DFT results

KLiMn2Si4O12 (C2/m); r²SCAN+U; magnetic moment per atom 0.0 μB/atom
Sr2Ir3O8 (C2/m); r²SCAN; heat of formation -1.6 eV atom⁻¹